| Crystal | Case | Theory | Expectation value of S² (0.45 Å apart) | Expectation value of S² (0.5 Å apart) | Expectation value of S² (0.6 Å apart) | Expectation value of S² (0.7 Å apart) | Expectation value of S² (0.8 Å apart) | Expectation value of S² (0.9 Å apart) |
|---|---|---|---|---|---|---|---|---|
| an isolated pair of neutral O and Mo atoms | lowest electronic state found, spin-unrestricted | scalar-relativistic r2SCAN | 0.00 | 0.00 | 0.00 | 0.00 | 2.00 | 2.00 |